Computed values

Crystal & Symmetry & System & Functional & Remark & Isotropic ¹¹⁵In hyperfine coupling a [MHz] & Axial ¹¹⁵In hyperfine coupling b (A∥ = a + 2b) [MHz] \\
\hline
c-In$_{2}$O$_{3}$ & - & defect pair of a F interstitial and F replacing O, charge +1, spin 1/2, about C1 symmetry, nucleus: In with 5 O at 2.10 to 2.23 Å and 1 F at 2.16 Å, 2.23 Å from the atom with the most spin & PBEsol on HSE06 geometries & the isotropic part lacks core polarization & -107 & 4.27 \\
InGaZnO$_{4}$ & #10 & defect pair of the In vacancy and Si replacing Ga, Ga and Zn ordered in rows, charge -1, spin 1/2, on the In site with 6 O at a mean 2.19 Å, about C1 symmetry, nucleus: In with 6 O at 2.09 to 2.26 Å, 2.24 Å from the atom with the most spin & DD-PBE0 on HSE06 geometries & the isotropic part lacks core polarization & -73.5 & -2.24 \\